Computed values

corundum-type cobalt(III) oxide was studied in r2SCAN+U, where its transport spin polarization for the optimal current direction equals 0.0 %, its maximum altermagnetic spin splitting equals 0.00 eV and its average altermagnetic spin splitting equals 0.000 eV.
FeMoO(PO4) [Pnma] was studied in r2SCAN+U, where its transport spin polarization for the optimal current direction equals 0.0 %, its maximum altermagnetic spin splitting equals 0.00 eV, its average altermagnetic spin splitting equals 0.000 eV and its E(lowest non-altermagnetic order) − E(lowest altermagnetic order) equals -16.4 meV per magnetic atom.